Calculated properties

transition-state theory on ωB97M-V//r2SCAN+rVV10 gives pivalic acid adsorbed on a-Si<sub>3</sub>N<sub>4</sub> with 4.3 NH<sub>2</sub>/nm² and 4.3 NH/nm² (1.16 nm² cell) (remark: not checked against measurements; one patch of a glass that a learned potential made; the slab has a lower form) a Arrhenius activation energy of molecular desorption (250 °C) of 0.95 eV, a log10 of the rate constant of molecular desorption in s⁻¹ (150 °C) of 6.5, a log10 of the rate constant of molecular desorption in s⁻¹ (250 °C) of 8.7, a log10 of the rate constant of molecular desorption in s⁻¹ (350 °C) of 10.1 and a log10 of the rate constant of molecular desorption in s⁻¹ (450 °C) of 11.2. transition-state theory on r2SCAN+rVV10 gives RuO4 adsorbed on a full inhibitor layer of benzaldehyde (bound by benzaldehyde → C7H5O* + ½ H2; 2.5 per nm²), less one molecule per cell, on bare ruthenium(0001) (1.57 nm² cell) (remark: not checked against measurements; the adsorbed precursor has a lower state, perhaps behind a barrier; with estimated vibrations) a Arrhenius activation energy of molecular desorption (250 °C) of 4.49 eV, a log10 of the prefactor of molecular desorption in s⁻¹ (250 °C) of 17.7, a log10 of the rate constant of molecular desorption in s⁻¹ (150 °C) of -35.8, a log10 of the rate constant of molecular desorption in s⁻¹ (250 °C) of -25.6 and a log10 of the rate constant of molecular desorption in s⁻¹ (350 °C) of -18.6. transition-state theory on ωB97M-V//r2SCAN+rVV10 gives bis(ethylcyclopentadienyl)ruthenium adsorbed on a full inhibitor layer of CF3COOH (bound by CF3COOH + OH* → C2O2F3* + H2O; 3.4 per nm²) on amorphous SiO<sub>2</sub> with 4.1×10¹⁴ OH/cm² (1.45 nm² cell) (remark: not checked against measurements; crowded by its periodic images; one patch of a glass that a learned potential made; the slab has a lower form; with estimated vibrations) a Arrhenius activation energy of molecular desorption (250 °C) of 0.65 eV, a log10 of the rate constant of molecular desorption in s⁻¹ (150 °C) of 10.5, a log10 of the rate constant of molecular desorption in s⁻¹ (250 °C) of 12.0 and a log10 of the rate constant of molecular desorption in s⁻¹ (350 °C) of 13.0. transition-state theory on rev-vdW-DF2//r2SCAN+rVV10 predicts that dicarbonyl(methylcyclopentadienyl)(nitrosyl)molybdenum adsorbed on bare W(110) (1.13 nm² cell) (remark: this method missed its lab check on desorption; the adsorbed molecule has a nearly broken bond) has a Arrhenius activation energy of molecular desorption (250 °C) of 6.25 eV, a log10 of the rate constant of molecular desorption in s⁻¹ (150 °C) of -52.8, a log10 of the rate constant of molecular desorption in s⁻¹ (250 °C) of -38.5, a log10 of the rate constant of molecular desorption in s⁻¹ (350 °C) of -28.9 and a log10 of the rate constant of molecular desorption in s⁻¹ (450 °C) of -21.9. transition-state theory on optB88-vdW//r2SCAN+rVV10 predicts that bis(cyclopentadienyl)dimethylhafnium adsorbed on a full inhibitor layer of aniline (bound by aniline + OH* → C6H6N* + H2O; 4.2 per nm²) on amorphous HfO<sub>2</sub> with 6.7×10¹⁴ OH/cm² (1.19 nm² cell) (remark: not checked against measurements; one patch of a glass that a learned potential made; with estimated vibrations) has a Arrhenius activation energy of molecular desorption (250 °C) of 0.74 eV, a log10 of the rate constant of molecular desorption in s⁻¹ (150 °C) of 9.0, a log10 of the rate constant of molecular desorption in s⁻¹ (250 °C) of 10.7 and a log10 of the rate constant of molecular desorption in s⁻¹ (350 °C) of 11.8. transition-state theory on r2SCAN+rVV10 gives tetrakis(dimethylamido)molybdenum adsorbed on bare TiN(100) (1.16 nm² cell) (remark: not checked against measurements; crowded by its periodic images) a Arrhenius activation energy of molecular desorption (250 °C) of 3.17 eV, a log10 of the prefactor of molecular desorption in s⁻¹ (250 °C) of 22.4, a log10 of the rate constant of molecular desorption in s⁻¹ (150 °C) of -15.4, a log10 of the rate constant of molecular desorption in s⁻¹ (250 °C) of -8.1, a log10 of the rate constant of molecular desorption in s⁻¹ (350 °C) of -3.3 and a log10 of the rate constant of molecular desorption in s⁻¹ (450 °C) of 0.2. transition-state theory on optB88-vdW//r2SCAN+rVV10 predicts that (cyclopentadienyl)trimethoxohafnium adsorbed on bare molybdenum(110) (1.12 nm² cell) (remark: not checked against measurements) has a Arrhenius activation energy of molecular desorption (250 °C) of 2.93 eV, a log10 of the rate constant of molecular desorption in s⁻¹ (150 °C) of -11.9, a log10 of the rate constant of molecular desorption in s⁻¹ (250 °C) of -5.2, a log10 of the rate constant of molecular desorption in s⁻¹ (350 °C) of -0.7 and a log10 of the rate constant of molecular desorption in s⁻¹ (450 °C) of 2.6. transition-state theory on optB88-vdW//r2SCAN+rVV10 predicts that GaCl3 adsorbed on a full inhibitor layer of (dimethylamino)trimethylsilane (bound by SiMe3(NMe2) + H* → SiC3H9* + C2H7N; 2.7 per nm²), less one molecule per cell, on amorphous Al2O3 with 7.2 OH per nm² (1.11 nm² cell) (remark: not checked against measurements; one patch of a glass that a learned potential made; the slab has a lower form; with estimated vibrations) has a Arrhenius activation energy of molecular desorption (250 °C) of 2.06 eV, a log10 of the rate constant of molecular desorption in s⁻¹ (150 °C) of -6.1, a log10 of the rate constant of molecular desorption in s⁻¹ (250 °C) of -1.3 and a log10 of the rate constant of molecular desorption in s⁻¹ (350 °C) of 1.8.